1. CaCuN in P42/mmc, tetragonal, oxygen-on-nitrogen substitution, in the growth regime where the defect forms most readily: r²SCAN with HSE06 band edges (remark: further charges may be stable) E_f(q = +1, E_F = E_VBM) 0.80 eV, E_f(q = 0, E_F = E_VBM) 2.17 eV
2. orthorhombic ZnSiN2 in Pna21, orthorhombic, zinc vacancy hopping, ion charge: 2, path: the easiest: r²SCAN on a learned potential's paths E_mig 0.91 eV
3. MgZn3S4 in P-43m, N on S's site: r²SCAN with HSE06 band edges trap level E_t − E_v (0/−1) 0.79 eV, trap depth E_c − E_t (0/−1) 2.78 eV
4. Mg2Rh5GaB2 in P4/mbm, tetragonal, neutral vacancy on the gallium sublattice, Ga-rich: r2SCAN unrelaxed defect formation energy 3.10 eV, change in total magnetic moment 0.0 μ_B